DFT results

compound; system; functional; remark; d_min(S_ads-Ru_surf) [angstrom]
SO2 on the Ru(0001) surface covered by one monolayer of H occupying fcc threefold hollows; not dissociated, surface concentration 0.99E14 cm-2; vdW-DF2; a bond of the surface opens; 2.41